GeCSi10 in #8 by GGA-PBE => Voigt–Reuss–Hill shear modulus 64.92 GPa, E_Hill 157.9 GPa, max. Γ phonon freq. (computed cell) 664.2 1/cm, VRH Poisson's ratio 0.216, theoretical Vickers hardness (Hv, empirical model) 9.803 GPa, longitudinal wave velocity of the polycrystalline aggregate 8.180 km s⁻¹
WMoAl10 in #149 by r²SCAN => density of states N(E) averaged over approximately EF ± 0.4 eV 0.185 states/eV per atom
LaGe2NbO8 in I-4m2 by BLYP => ΔHf -2.25 eV/atom
In3Al2P3As2 in R3m by GGA-PBE => length of lattice vector a 4.145 angstrom, cell length c 50.92 angstrom, ρ 4.216 g cm⁻³, mean nearest-neighbor separation 2.505 angstrom, shortest interatomic contact 2.374 angstrom
RuIrO4 in #65, biaxial ε∥ = -1.5% on (100) ≡ {110}_tet by GGA-PBEsol => length of lattice vector a 6.232 angstrom, b-axis length 6.377 angstrom, cell length c 3.087 angstrom
AgAl in #166, Cu_Ag, site fraction 1/16 by LDA (remark: doubtful: it includes the strain energy of another functional's geometry) => substitution energy E_sub 0.13 eV
CaF2-type NiSi2, neutral V_Ni, Ni-rich limit, 24-atom supercell by MACE-MPA-0 (machine-learned potential) => energy of formation 2.36 eV
Ga2Al3As5 in #8 by r²SCAN => length of lattice vector a 6.950 angstrom, b-axis length 4.012 angstrom, cell length c 16.53 angstrom, ρ 4.329 g cm⁻³, mean nearest-neighbor separation 2.455 angstrom, β (conventional cell) 98.06 deg
Pd2HgCoO4 in #12, (100)-oriented surface, 11.8 Å slab by LDA => density of states N(E) averaged over approximately EF ± 0.2 eV 0.523 states/eV per atom
Ba3HfTi2O9 in #35, neutral V_O (next to 1 Hf and 1 Ti), periodic cell with 30 atoms by GGA-PBEsol (remark: doubtful: the moment doesn't fit the electron count, so bands are partly filled on this k-mesh) => net μ_spin per cell 1.054 μB, largest atomic spin magnetic moment 0.099 μB
TaSi3C4 in #156, neutral V_Ta, periodic cell with 32 atoms by GFN1-xTB (tight binding) => density of states N(E) averaged over approximately EF ± 0.4 eV 0.273 states/eV per atom
TiMo2S4 in #12, (010)-oriented surface, 4.7 Å slab by GGA-PBEsol => surface energy γ 1.14 J m-2
rhombohedral ScF3 in #167 by HSEsol => calculated E_gap 8.80 eV
Ge3N4 in I-43d by r²SCAN => volume 11.3 Å^3/atom
Mn2AlSb, (100) film, about 10 Å thick (on the ordered crystal's own axes), with As for the outermost Sb by GGA-PBE => magnetic moment 1.30 Bohr magnetons per atom
Hg3Li in #194, neutral Li_Hg, periodic cell with 24 atoms by GGA-PBE => density of states N(E) averaged over approximately EF ± 0.4 eV 0.309 states/eV per atom